First-principles data

- H2O on a (2×1)-O overlayer at threefold hollows on Mo(110), θ_O = 1/2 ML, molecularly adsorbed at 0.89 per nm²: RPBE d_min(O_ads-Mo_surf) 2.46 Å
- adsorbed O3 on a bare β-Mo2N (001) surface, molecularly adsorbed at 0.69 per nm²: vdW-DF2 (remark: the surface is metastable, as it has a lower form; at best metastable, as a reacted form is lower in r2SCAN+rVV10) d_min(O_ads-Mo_surf) 2.15 Å